Simulation summary

Within r2SCAN+rVV10, the ligand transfer F* + Al(CH3)3 → CH3* + AlF(CH3)2, which hands CH3 to a top Sn atom (originally bonded to 6 F) on (001) facet of SnF4 (cell area 1.65 nm²) is found to have a length of the new C-Sn bond in the product of 2.10 Å.